DFT results

r2SCAN+rVV10 with HSE06 band edges gives interstitial Na in gamma-InSe [R3m] (remark: a lower state may be missing) a highest stable charge of 1 e and a lowest stable charge of 0.00 e.
RPBE-D3//r2SCAN+rVV10 gives acetylacetone (enol) adsorbed on a free monolayer of MoS2, with one top S in 16 missing (molecularly adsorbed at 0.72 per nm²) (remark: not checked against measurements) an adsorption energy (negative if bound) of -0.56 eV.